Computed values

| compound | symmetry | method | formation energy per atom [eV atom⁻¹] |
|---|---|---|---|
| rhombohedral Tl₃Y₃NpSe₈ | R3̄m, No. 166 | r²SCAN+rVV10 | -1.59 |
| monoclinic Y₃Pt₄Al₇ | C2/m, No. 12 | DFT (r2SCAN) | -1.09 |
| tetragonal CrFeRh₆ | P4/mmm, No. 123 | DFT (r2SCAN) | -0.13 |
| trigonal CaMg(SO₄)₂ | P3̄m1, No. 164 | DFT (r2SCAN) | -2.22 |
| rhombohedral CsCo₂MnBr₈ | R3̄, No. 148 | r²SCAN+U+rVV10 | -0.94 |
| tetragonal ordered Ag₃In₀.₅Al₀.₅ | P4/mmm, No. 123 | DFT (r2SCAN) | -0.03 |
| monoclinic CsReCl₂F₆ | P2₁/c, No. 14 | DFT (r2SCAN) | -2.10 |
| V6InSi | Pm-3 | DFT (r2SCAN) | -0.18 |
| LiUO2(PO4) | P-1 | DFT (r2SCAN) | -2.86 |
| hexagonal Mg₁₀Ag₃Ga₃ | P6̄2m, No. 189 | DFT (r2SCAN) | -0.15 |
| monoclinic Na₂SrPuBr₈ | P2/m, No. 10 | r²SCAN+U | -1.83 |
| Mg3GaBi2 | C2/m | r²SCAN+rVV10 | -0.15 |
| BaMg3 | Fm-3m | DFT (r2SCAN) | -0.01 |
| YMgAu2Ga2 | P-3m1 | DFT (r2SCAN) | -0.68 |
| monoclinic RbNaPbSe₂ | C2/m, No. 12 | r²SCAN+rVV10 | -0.96 |
| AlH2P3O10 | P21/c | DFT (r2SCAN) | -2.29 |
| tetragonal La₄CoAu₃ | P4/mmm, No. 123 | DFT (r2SCAN) | -0.61 |
| Sn(AsO4)(OH) | P-1 | DFT (r2SCAN) | -1.48 |
| monoclinic NaMgHg₂F₈ | C2/m, No. 12 | DFT (r2SCAN) | -2.25 |
| tetragonal Li₆FeBr₆Cl₂ | I4/mmm, No. 139 | r²SCAN+U | -1.63 |
| orthorhombic Y₂AuGe | Amm2, No. 38 | DFT (r2SCAN) | -0.99 |
| orthorhombic ordered TiGa₀.₅Al₂.₅ | Pbam, No. 55 | DFT (r2SCAN) | -0.40 |
| tetragonal AcRePO | P4/nmm, No. 129 | DFT (r2SCAN) | -1.92 |
| stillwellite-type NdSiBO₅ | P3₁, No. 144 | DFT (r2SCAN) | -3.22 |